Relaxed structures from a DFT study of Hf at the Σ9 (114)[1-10] symmetric tilt grain boundary in bcc Mo

They can include metastable forms and reference structures, such as a clean host or a free molecule. Learned potentials proposed many of the starting structures, and made any amorphous part.

A periodic cell (1 Hf and 143 Mo atoms), relaxed in r2SCAN with the first 20 atoms held:
144
Lattice="8.9117 0 0 0 9.4523 0 0 0 27.2938" pbc="T T T"
Mo 1.114 3.699 0.082
Mo 5.57 3.699 0.082
Mo 3.342 8.425 0.082
Mo 7.798 8.425 0.082
Mo 1.114 1.07 0.304
Mo 5.57 1.07 0.304
Mo 3.342 5.796 0.304
Mo 7.798 5.796 0.304
Mo 3.342 3.192 1.466
Mo 7.798 3.192 1.466
Mo 1.114 7.918 1.466
Mo 5.57 7.918 1.466
Mo 3.342 0.528 25.355
Mo 7.798 0.528 25.355
Mo 1.114 5.255 25.355
Mo 5.57 5.255 25.355
Mo 3.342 3.078 26.033
Mo 7.798 3.078 26.033
Mo 1.114 7.804 26.033
Mo 5.57 7.804 26.033
Mo 3.343 0.626 2.084
Mo 7.798 0.627 2.084
Mo 1.115 5.352 2.088
Mo 5.571 5.353 2.087
Mo 1.116 2.663 2.855
Mo 5.572 2.665 2.857
Mo 3.344 7.39 2.858
Mo 7.8 7.39 2.858
Mo 1.116 0.065 3.552
Mo 5.572 0.066 3.552
Mo 3.344 4.791 3.552
Mo 7.8 4.791 3.552
Mo 3.343 2.136 4.343
Mo 7.8 2.137 4.344
Mo 1.116 6.86 4.342
Mo 5.571 6.861 4.345
Mo 1.116 4.262 5.048
Mo 5.572 4.261 5.047
Mo 3.344 8.986 5.042
Mo 7.8 8.986 5.042
Mo 1.116 1.635 5.799
Mo 5.572 1.632 5.804
Mo 3.346 6.359 5.807
Mo 7.798 6.358 5.808
Mo 3.346 3.742 6.518
Mo 7.798 3.742 6.517
Mo 1.117 8.467 6.518
Mo 5.572 8.469 6.517
Mo 3.344 1.102 7.306
Mo 7.8 1.102 7.305
Mo 1.116 5.816 7.306
Mo 5.572 5.823 7.313
Mo 1.116 3.213 8.019
Mo 5.572 3.213 8.024
Mo 3.346 7.938 8.014
Mo 7.797 7.938 8.014
Mo 1.116 0.597 8.741
Mo 5.571 0.591 8.767
Mo 3.341 5.315 8.773
Mo 7.802 5.315 8.773
Mo 3.337 2.717 9.482
Mo 7.807 2.717 9.482
Mo 1.116 7.434 9.48
Mo 5.572 7.43 9.485
Mo 3.358 0.053 10.253
Mo 7.786 0.053 10.253
Mo 1.116 4.783 10.289
Mo 5.572 4.776 10.279
Mo 1.117 2.176 10.985
Mo 5.573 2.177 10.994
Mo 3.353 6.894 10.998
Mo 7.793 6.895 10.998
Mo 1.116 8.89 11.565
Mo 3.346 4.205 11.704
Mo 7.8 4.205 11.704
Mo 5.573 8.922 11.684
Mo 3.391 1.643 12.352
Mo 7.755 1.643 12.352
Mo 1.118 6.392 12.383
Mo 5.573 6.379 12.376
Hf 1.117 0.916 13.719
Mo 5.573 1.011 13.722
Mo 3.358 5.757 13.725
Mo 7.789 5.756 13.725
Mo 5.569 3.65 13.944
Mo 1.115 3.735 14.021
Mo 3.386 8.364 14.028
Mo 7.754 8.363 14.027
Mo 3.38 1.524 15.137
Mo 7.762 1.524 15.137
Mo 1.115 6.237 15.116
Mo 5.571 6.253 15.126
Mo 3.345 4.092 15.741
Mo 7.795 4.093 15.741
Mo 5.571 8.807 15.762
Mo 1.114 8.787 15.855
Mo 1.114 2.05 16.517
Mo 5.57 2.051 16.513
Mo 3.351 6.763 16.526
Mo 7.79 6.763 16.526
Mo 5.57 4.646 17.219
Mo 1.114 4.655 17.221
Mo 3.353 9.381 17.236
Mo 7.787 9.381 17.236
Mo 3.336 2.587 18.021
Mo 7.806 2.588 18.021
Mo 1.115 7.307 18.01
Mo 5.571 7.303 18.018
Mo 1.115 0.467 18.736
Mo 5.571 0.461 18.713
Mo 3.339 5.185 18.71
Mo 7.801 5.185 18.71
Mo 1.115 3.084 19.474
Mo 5.571 3.086 19.468
Mo 3.344 7.813 19.479
Mo 7.798 7.813 19.479
Mo 3.343 0.979 20.194
Mo 7.798 0.979 20.194
Mo 1.115 5.699 20.197
Mo 5.571 5.702 20.19
Mo 3.345 3.623 20.984
Mo 7.797 3.623 20.985
Mo 1.115 8.346 20.979
Mo 5.571 8.35 20.982
Mo 1.115 1.513 21.693
Mo 5.57 1.51 21.689
Mo 3.344 6.237 21.686
Mo 7.797 6.237 21.686
Mo 1.115 4.137 22.436
Mo 5.571 4.136 22.437
Mo 3.342 8.862 22.44
Mo 7.799 8.862 22.44
Mo 3.342 2.018 23.155
Mo 7.798 2.018 23.155
Mo 1.114 6.742 23.159
Mo 5.57 6.742 23.155
Mo 3.343 4.677 23.944
Mo 7.799 4.678 23.944
Mo 1.115 9.403 23.941
Mo 5.571 9.404 23.942
Mo 1.115 2.554 24.655
Mo 5.571 2.555 24.654
Mo 3.343 7.28 24.653
Mo 7.799 7.281 24.653

A slab (1 Hf and 143 Mo atoms), relaxed in r2SCAN with the first 20 atoms held:
144
Lattice="8.9117 0 0 0 9.4523 0 0 0 38.85" pbc="T T F"
Mo 3.34 0.533 18.124
Mo 7.796 0.533 18.124
Mo 1.112 5.259 18.124
Mo 5.568 5.259 18.124
Mo 3.34 3.082 18.81
Mo 7.796 3.082 18.81
Mo 1.112 7.808 18.81
Mo 5.568 7.808 18.81
Mo 1.112 3.729 20.151
Mo 5.568 3.729 20.151
Mo 3.34 8.455 20.151
Mo 7.796 8.455 20.151
Mo 1.112 1.107 20.379
Mo 5.568 1.107 20.379
Mo 3.34 5.833 20.379
Mo 7.796 5.833 20.379
Mo 3.34 3.213 21.536
Mo 7.796 3.213 21.536
Mo 1.112 7.939 21.536
Mo 5.568 7.939 21.536
Mo 1.112 0.724 6.504
Mo 5.567 1.013 6.504
Mo 3.37 5.823 6.502
Mo 7.766 5.824 6.502
Hf 1.11 3.577 6.828
Mo 5.566 3.464 7.123
Mo 3.361 8.278 7.125
Mo 7.771 8.28 7.125
Mo 3.291 1.48 7.765
Mo 7.839 1.479 7.765
Mo 5.566 6.242 7.763
Mo 1.11 6.261 7.756
Mo 3.37 4.155 8.469
Mo 7.762 4.154 8.468
Mo 1.111 8.83 8.513
Mo 5.566 8.866 8.473
Mo 1.111 2.07 9.268
Mo 5.567 2.07 9.268
Mo 3.34 6.79 9.301
Mo 7.793 6.79 9.302
Mo 1.11 4.655 9.95
Mo 5.566 4.674 9.993
Mo 3.345 9.406 10.011
Mo 7.786 9.405 10.011
Mo 3.341 2.573 10.748
Mo 7.793 2.573 10.748
Mo 1.111 7.286 10.773
Mo 5.567 7.292 10.757
Mo 1.111 0.466 11.465
Mo 5.567 0.457 11.48
Mo 3.335 5.179 11.479
Mo 7.799 5.179 11.479
Mo 1.111 3.09 12.249
Mo 5.567 3.089 12.237
Mo 3.336 7.817 12.253
Mo 7.798 7.817 12.253
Mo 1.111 5.711 12.944
Mo 3.339 0.992 12.96
Mo 7.795 0.992 12.961
Mo 5.566 5.715 12.952
Mo 3.337 3.628 13.724
Mo 7.798 3.628 13.723
Mo 1.112 8.352 13.734
Mo 5.567 8.354 13.728
Mo 1.111 1.517 14.441
Mo 5.567 1.516 14.449
Mo 3.339 6.241 14.452
Mo 7.796 6.242 14.453
Mo 1.113 4.139 15.206
Mo 5.568 4.137 15.204
Mo 3.341 8.867 15.206
Mo 7.795 8.868 15.206
Mo 3.339 2.018 15.927
Mo 7.797 2.018 15.927
Mo 1.112 6.744 15.919
Mo 5.569 6.744 15.923
Mo 3.341 4.676 16.703
Mo 7.796 4.676 16.703
Mo 1.113 9.402 16.709
Mo 5.569 9.402 16.704
Mo 1.113 2.557 17.42
Mo 5.569 2.557 17.424
Mo 3.342 7.283 17.427
Mo 7.796 7.282 17.427
Mo 3.341 0.647 22.166
Mo 7.797 0.647 22.167
Mo 1.113 5.374 22.167
Mo 5.569 5.373 22.167
Mo 1.114 2.684 22.931
Mo 5.57 2.684 22.931
Mo 3.342 7.41 22.932
Mo 7.798 7.41 22.932
Mo 1.114 0.084 23.629
Mo 5.57 0.084 23.63
Mo 3.342 4.81 23.63
Mo 7.798 4.81 23.63
Mo 3.341 2.155 24.423
Mo 7.797 2.155 24.423
Mo 1.113 6.881 24.423
Mo 5.569 6.881 24.423
Mo 1.114 4.278 25.135
Mo 5.57 4.278 25.135
Mo 3.342 9.005 25.135
Mo 7.798 9.005 25.135
Mo 1.114 1.647 25.885
Mo 5.569 1.647 25.885
Mo 3.342 6.373 25.885
Mo 7.798 6.373 25.885
Mo 3.342 3.757 26.596
Mo 7.798 3.757 26.596
Mo 1.114 8.483 26.596
Mo 5.57 8.483 26.596
Mo 3.342 1.114 27.388
Mo 7.798 1.114 27.388
Mo 1.114 5.84 27.388
Mo 5.57 5.84 27.388
Mo 1.114 3.23 28.105
Mo 5.57 3.23 28.105
Mo 3.342 7.956 28.105
Mo 7.798 7.956 28.105
Mo 1.113 0.618 28.847
Mo 5.569 0.618 28.847
Mo 3.341 5.344 28.847
Mo 7.797 5.344 28.847
Mo 3.342 2.736 29.561
Mo 7.798 2.736 29.561
Mo 1.115 7.462 29.561
Mo 5.571 7.462 29.561
Mo 3.343 0.07 30.401
Mo 7.798 0.07 30.401
Mo 1.115 4.796 30.401
Mo 5.571 4.796 30.401
Mo 1.114 2.156 31.093
Mo 5.57 2.156 31.093
Mo 3.342 6.882 31.093
Mo 7.798 6.882 31.093
Mo 3.342 4.173 31.713
Mo 7.798 4.173 31.713
Mo 1.114 8.899 31.713
Mo 5.57 8.899 31.713
Mo 3.344 1.715 32.356
Mo 7.8 1.715 32.356
Mo 1.116 6.441 32.356
Mo 5.571 6.441 32.356

A slab (1 Hf and 143 Mo atoms), relaxed in r2SCAN with the first 20 atoms held:
144
Lattice="8.9117 0 0 0 9.4523 0 0 0 38.85" pbc="T T F"
Mo 3.34 0.533 18.124
Mo 7.796 0.533 18.124
Mo 1.112 5.259 18.124
Mo 5.568 5.259 18.124
Mo 3.34 3.082 18.81
Mo 7.796 3.082 18.81
Mo 1.112 7.808 18.81
Mo 5.568 7.808 18.81
Mo 1.112 3.729 20.151
Mo 5.568 3.729 20.151
Mo 3.34 8.455 20.151
Mo 7.796 8.455 20.151
Mo 1.112 1.107 20.379
Mo 5.568 1.107 20.379
Mo 3.34 5.833 20.379
Mo 7.796 5.833 20.379
Mo 3.34 3.213 21.536
Mo 7.796 3.213 21.536
Mo 1.112 7.939 21.536
Mo 5.568 7.939 21.536
Mo 1.113 1.038 6.498
Mo 5.569 1.038 6.498
Mo 3.341 5.765 6.498
Mo 7.797 5.765 6.498
Mo 1.111 3.498 7.137
Mo 5.567 3.497 7.137
Mo 3.339 8.224 7.137
Mo 7.795 8.224 7.137
Mo 3.339 1.485 7.76
Mo 7.795 1.485 7.76
Mo 1.111 6.211 7.76
Mo 5.567 6.211 7.76
Mo 3.34 4.126 8.454
Mo 7.796 4.126 8.454
Mo 1.113 8.852 8.455
Mo 5.568 8.852 8.455
Mo 1.112 2.066 9.287
Mo 5.568 2.066 9.287
Mo 3.34 6.792 9.287
Mo 7.796 6.792 9.287
Mo 1.111 4.674 10.006
Mo 5.567 4.674 10.006
Mo 3.339 9.4 10.006
Mo 7.795 9.4 10.006
Mo 3.34 2.561 10.75
Mo 7.796 2.561 10.75
Mo 1.112 7.288 10.75
Mo 5.568 7.288 10.75
Mo 1.112 0.448 11.474
Mo 5.568 0.448 11.474
Mo 3.34 5.174 11.474
Mo 7.796 5.174 11.474
Mo 1.112 3.082 12.248
Mo 5.568 3.082 12.248
Mo 3.34 7.808 12.248
Mo 7.796 7.808 12.248
Mo 3.34 0.984 12.961
Mo 7.796 0.984 12.961
Mo 1.112 5.71 12.962
Mo 5.568 5.71 12.962
Mo 3.34 3.622 13.724
Mo 7.796 3.623 13.724
Mo 1.112 8.349 13.724
Mo 5.568 8.349 13.724
Mo 1.112 1.512 14.448
Mo 5.568 1.512 14.448
Mo 3.34 6.238 14.448
Mo 7.796 6.238 14.448
Mo 1.113 4.137 15.204
Mo 5.569 4.137 15.205
Mo 3.341 8.863 15.204
Mo 7.797 8.863 15.204
Mo 3.341 2.016 15.926
Mo 7.797 2.016 15.926
Mo 1.113 6.742 15.926
Mo 5.569 6.742 15.926
Mo 3.341 4.673 16.703
Mo 7.797 4.674 16.703
Mo 1.113 9.4 16.703
Mo 5.569 9.4 16.703
Mo 1.114 2.555 17.425
Mo 5.569 2.554 17.425
Mo 3.341 7.281 17.424
Mo 7.797 7.281 17.424
Mo 3.341 0.646 22.17
Mo 7.796 0.647 22.167
Mo 1.112 5.373 22.161
Mo 5.569 5.373 22.162
Mo 1.114 2.683 22.934
Mo 5.57 2.683 22.933
Mo 3.341 7.406 22.925
Mo 7.798 7.406 22.93
Mo 1.114 0.08 23.629
Mo 5.569 0.08 23.629
Mo 3.341 4.803 23.637
Mo 7.798 4.805 23.634
Mo 7.797 2.149 24.422
Mo 3.341 2.15 24.422
Mo 1.112 6.875 24.422
Mo 5.569 6.875 24.422
Mo 1.114 4.272 25.127
Mo 5.568 4.272 25.128
Mo 3.341 8.997 25.139
Mo 7.797 8.998 25.132
Mo 1.113 1.641 25.886
Mo 5.568 1.641 25.885
Mo 3.341 6.366 25.877
Mo 7.797 6.366 25.884
Mo 3.341 3.743 26.613
Mo 7.797 3.747 26.605
Mo 1.115 8.477 26.595
Mo 5.567 8.477 26.595
Mo 3.341 1.114 27.386
Mo 7.797 1.107 27.39
Mo 1.116 5.832 27.389
Mo 5.567 5.832 27.389
Mo 1.12 3.224 28.096
Mo 5.562 3.224 28.097
Mo 7.797 7.943 28.101
Mo 3.341 7.952 28.106
Mo 1.106 0.609 28.839
Mo 5.574 0.609 28.839
Mo 3.341 5.34 28.839
Mo 7.796 5.325 28.855
Mo 3.342 2.711 29.626
Mo 7.798 2.716 29.573
Mo 1.106 7.438 29.554
Mo 5.577 7.439 29.554
Mo 3.341 0.033 30.355
Mo 7.798 0.045 30.404
Mo 1.11 4.789 30.397
Mo 5.574 4.789 30.396
Mo 1.071 2.151 31.069
Mo 5.612 2.151 31.069
Mo 3.341 6.849 31.092
Mo 7.797 6.867 31.093
Mo 3.342 4.24 31.695
Mo 7.796 4.181 31.734
Mo 1.129 8.895 31.699
Mo 5.555 8.896 31.7
Mo 7.798 1.716 32.364
Mo 1.114 6.435 32.361
Mo 5.572 6.437 32.361
Hf 3.341 1.579 32.592

A slab (1 Hf and 144 Mo atoms), relaxed in r2SCAN with the first 20 atoms held:
145
Lattice="8.9117 0 0 0 9.4523 0 0 0 38.85" pbc="T T F"
Mo 3.34 0.533 18.124
Mo 7.796 0.533 18.124
Mo 1.112 5.259 18.124
Mo 5.568 5.259 18.124
Mo 3.34 3.082 18.81
Mo 7.796 3.082 18.81
Mo 1.112 7.808 18.81
Mo 5.568 7.808 18.81
Mo 1.112 3.729 20.151
Mo 5.568 3.729 20.151
Mo 3.34 8.455 20.151
Mo 7.796 8.455 20.151
Mo 1.112 1.107 20.379
Mo 5.568 1.107 20.379
Mo 3.34 5.833 20.379
Mo 7.796 5.833 20.379
Mo 3.34 3.213 21.536
Mo 7.796 3.213 21.536
Mo 1.112 7.939 21.536
Mo 5.568 7.939 21.536
Hf 3.338 3.021 5.535
Mo 1.073 1.128 6.474
Mo 5.604 1.13 6.473
Mo 3.337 5.681 6.481
Mo 7.792 5.706 6.485
Mo 1.101 3.562 7.067
Mo 5.575 3.563 7.066
Mo 7.792 8.245 7.149
Mo 3.335 8.236 7.159
Mo 7.793 1.502 7.748
Mo 3.338 1.48 7.771
Mo 1.091 6.215 7.765
Mo 5.582 6.216 7.765
Mo 3.337 4.145 8.466
Mo 7.793 4.149 8.475
Mo 1.101 8.841 8.459
Mo 5.574 8.84 8.461
Mo 1.104 2.066 9.294
Mo 5.572 2.066 9.294
Mo 3.337 6.804 9.263
Mo 7.793 6.794 9.275
Mo 1.104 4.678 10.005
Mo 5.57 4.678 10.006
Mo 3.338 9.41 10.014
Mo 7.793 9.401 10.004
Mo 7.793 2.563 10.743
Mo 1.109 7.299 10.736
Mo 5.567 7.3 10.736
Mo 3.337 2.565 10.754
Mo 1.108 0.453 11.469
Mo 5.568 0.453 11.469
Mo 3.338 5.183 11.478
Mo 7.794 5.185 11.481
Mo 1.112 3.088 12.247
Mo 5.564 3.088 12.248
Mo 3.338 7.816 12.237
Mo 7.794 7.813 12.243
Mo 3.338 0.994 12.961
Mo 7.794 0.99 12.959
Mo 1.112 5.713 12.962
Mo 5.564 5.713 12.962
Mo 3.339 3.626 13.728
Mo 7.795 3.625 13.728
Mo 1.112 8.352 13.722
Mo 5.566 8.352 13.723
Mo 1.112 1.515 14.444
Mo 5.566 1.514 14.444
Mo 3.339 6.241 14.45
Mo 7.795 6.243 14.452
Mo 1.111 4.142 15.203
Mo 5.568 4.142 15.203
Mo 3.34 8.863 15.205
Mo 7.796 8.866 15.203
Mo 3.34 2.018 15.927
Mo 7.796 2.019 15.926
Mo 1.11 6.746 15.927
Mo 5.57 6.745 15.927
Mo 3.34 4.677 16.7
Mo 7.797 4.676 16.703
Mo 1.112 9.402 16.703
Mo 5.569 9.402 16.704
Mo 1.113 2.556 17.423
Mo 5.569 2.556 17.423
Mo 3.341 7.283 17.425
Mo 7.797 7.281 17.426
Mo 3.34 0.647 22.167
Mo 7.796 0.647 22.167
Mo 1.112 5.373 22.167
Mo 5.568 5.373 22.167
Mo 1.113 2.684 22.931
Mo 5.569 2.684 22.931
Mo 3.341 7.41 22.931
Mo 7.797 7.41 22.932
Mo 1.113 0.084 23.63
Mo 5.569 0.084 23.63
Mo 3.341 4.81 23.63
Mo 7.797 4.81 23.63
Mo 3.34 2.155 24.424
Mo 7.795 2.155 24.423
Mo 1.112 6.881 24.423
Mo 5.567 6.881 24.424
Mo 1.112 4.278 25.135
Mo 5.568 4.278 25.135
Mo 3.34 9.004 25.135
Mo 7.796 9.004 25.135
Mo 1.112 1.647 25.885
Mo 5.568 1.647 25.885
Mo 3.34 6.373 25.885
Mo 7.795 6.373 25.885
Mo 3.34 3.756 26.596
Mo 7.796 3.756 26.596
Mo 1.112 8.482 26.596
Mo 5.568 8.482 26.596
Mo 3.34 1.114 27.388
Mo 7.795 1.114 27.388
Mo 1.112 5.84 27.388
Mo 5.567 5.84 27.388
Mo 1.111 3.23 28.105
Mo 5.567 3.23 28.105
Mo 3.339 7.956 28.105
Mo 7.795 7.956 28.105
Mo 1.11 0.617 28.847
Mo 5.566 0.617 28.847
Mo 3.338 5.343 28.847
Mo 7.794 5.343 28.847
Mo 3.34 2.736 29.561
Mo 7.796 2.736 29.562
Mo 1.112 7.462 29.561
Mo 5.568 7.462 29.561
Mo 3.34 0.07 30.401
Mo 7.796 0.07 30.401
Mo 1.112 4.796 30.401
Mo 5.568 4.796 30.401
Mo 1.112 2.155 31.093
Mo 5.567 2.155 31.093
Mo 3.34 6.881 31.093
Mo 7.795 6.881 31.094
Mo 3.339 4.173 31.713
Mo 7.795 4.173 31.713
Mo 1.111 8.899 31.713
Mo 5.567 8.899 31.713
Mo 3.34 1.714 32.356
Mo 7.796 1.714 32.356
Mo 1.112 6.441 32.356
Mo 5.568 6.441 32.356
